Computed values

Crystal	Symmetry	Case	Theory	Remark	Result
4H-silicon carbide	-	Cd incorporated on the Si sublattice (Cd_Si), 4H polytype, charge 0, spin 1, on the hexagonal site of Si, about Cs symmetry, nucleus: Si with 4 C at 1.85 to 1.89 Å, 1.85 Å from the atom with the most spin, mean of 2 alike	r²SCAN on HSE06 geometries	rough, as it's sensitive to the k-mesh; the isotropic part lacks core polarization	isotropic ²⁹Si hyperfine coupling a 11.6 MHz; axial ²⁹Si hyperfine coupling b (A∥ = a + 2b) -0.78 MHz
hexagonal La2O3	P-3m1	Al on La's site next to Al on La's site, charge +1, spin 1/2, about C1 symmetry, nucleus: Al with 4 O at 1.77 to 1.86 Å and 1 Al at 2.65 Å, part of the defect, 5.96 Å from the atom with the most spin	r²SCAN on HSE06 geometries	-	quadrupole coupling eQVzz/h of ²⁷Al 11.6 MHz; net spin on the atom (in its Voronoi cell) 0.000 electrons